DFT results

| Formula | System | Theory | Remark | Quadrupole coupling eQVzz/h of ⁹¹Zr [MHz] |
|---|---|---|---|---|
| monoclinic zirconia | C-H pair (C_{O}–H_{i}), charge 0, spin 1/2, on the O site with 3 Zr at a mean 2.09 Å, about C1 symmetry, nucleus: Zr with 6 O at 2.10 to 2.24 Å, 1 C at 2.21 Å and 1 H at 2.25 Å, 2.21 Å from the atom with the most spin | PBEsol on HSE06 geometries | this charge is never the stable one; the sign means little, as η is near 1 | 20.3 |